First-principles data

| Formula | Case | Theory | Remark | 177Hf isotropic hyperfine interaction at the main spin-bearing atom, charge state -1 [MHz] |
|---|---|---|---|---|
| a-La2O3/a-HfO2 interface with a nearby oxygen vacancy | distance to interface 1 = 0.5 Å, in a-La2O3, nearest neighbors 1 × Hf, 3 × La | DFT-HSE06 | one site in one model; this method missed its lab check | 52.2 |